## SnHgCs2Te4 (C2/c, No. 15)
r2SCAN+rVV10 results
B0: 16 GPa